{"formula": "C9H8BrNO2", "sg": "P-1", "case": "at 2 GPa", "xc": "r2SCAN+D4", "hole mass (harmonic mean over directions) [m_e]": 1.138}
{"formula": "rhombohedral ordered Hg₀.₅Mg₀.₅S", "sg": "R3m", "xc": "AM05", "hole mass (harmonic mean over directions) [m_e]": 0.298, "shear modulus (Hill average) [GPa]": 16.62, "Young's modulus (Hill average) [GPa]": 45.27, "elastic constant C11 [GPa]": 84.71, "elastic constant C12 [GPa]": 45.30}
{"formula": "cubic Ca₂ScBiO₆ (calcium scandium bismuth oxide)", "sg": "Fm-3m", "xc": "PBEsol", "hole mass (harmonic mean over directions) [m_e]": 1.151}
{"formula": "monoclinic SbAl₇P₂As₆", "sg": "Pm", "xc": "HSE06", "remark": "doubtful", "hole mass (harmonic mean over directions) [m_e]": 0.569}